Calculated properties

When Ba₂CaO₃ in Immm, orthorhombic is calculated with BEEF-vdW, the theoretical smallest direct gap is 2.378 eV. We ran PBEsol on Ge₃Si₂C in I4̄m2, tetragonal ((001) biaxial strain, ε = +1%) and found that its density of states within about 0.2 eV of the Fermi level is 0.053 states/eV per atom, its energy relative to the unstrained cell is 1.906 meV/atom and its mean in-plane stress, positive in tension is 1.727 GPa. When ordered W₀.₅Mo₀.₅Pt in P4/mmm, tetragonal (same cell size and shape as WMoRh₂) is calculated with PBEsol (remark: without LO-TO splitting), the highest zone-center phonon frequency is 249 cm-1. When ZnSiBi₂ in I4̄2d, tetragonal is calculated with PBEsol, the density of states within about 0.2 eV of the Fermi level is 0.053 states/eV per atom. We ran PBEsol on RuMo₂Al in Ama2, orthorhombic and found that its lowest optical phonon at the zone centre (negative if imaginary) is 118.8 cm⁻¹, its electron-phonon coupling constant λ is 0.602 and its electrons' mean free path at 300 K is 3.520 nm. We ran MACE-MPA-0 (machine-learned potential) on B33 NiTi ((001) biaxial strain, ε = -1%) and found that its energy relative to the unstrained cell is 1.379 meV/atom and its mean in-plane stress, positive in tension is -1.616 GPa. When Ba₂OTe in P4/nmm, tetragonal ([001], [100] shear strain component = +1.5%) is calculated with PBEsol+D3(BJ), the theoretical smallest direct gap is 1.488 eV. In the lab, unstrained Ba2OTe (P4/nmm) shows an optical gap of 3.0 eV (approximate value). We ran r2SCAN+D3(BJ) on LiBiOSe in P4/nmm, tetragonal ((001) biaxial strain, ε = -2.25%) and found that its lowest optical phonon at the zone centre (negative if imaginary) is 58.38 cm⁻¹, its mean electronic relative permittivity is 7.620, its long-wavelength refractive index (mean over directions) is 2.760 and its birefringence (extraordinary less ordinary index) is -0.260. When Cs₂MoOBr₅ in I4mm, tetragonal (under biaxial strain of +3% in the (001) plane, other dimensions fixed) is calculated with HSE06 (remark: without LO-TO splitting), the highest zone-center phonon frequency is 1025 cm-1. We ran HISS on Y₄C₂SbP in P6̄m2, hexagonal and found that its volume is 21 Å³/atom. We ran HISS on Cd₂Zn₃SSe₄ in R3m, rhombohedral and found that its mean electron effective mass is 0.15 m_e. When ScAlSe₂O₆F₂ in Pm, monoclinic is calculated with SevenNet-0 (machine-learned potential) (remark: without LO-TO splitting), the highest zone-center phonon frequency is 854 cm-1. We ran v2-sregTM on MnGa in Pm-3m and found that its theoretical band gap is 0.0 eV. We ran GAM on Ta3Ga in P4/mmm and found that its lowest optical phonon at the zone centre (negative if imaginary) is 129.0 cm⁻¹. When Pt₅Al₃ in Cmmm, orthorhombic is calculated with HSE06, the volume is 14 Å³/atom. When Pt₂Au in P3̄m1, trigonal is calculated with HSE12, the density of states within about 0.2 eV of the Fermi level is 0.757 states/eV per atom and the mean Fermi velocity is 6.238 10⁵ m/s.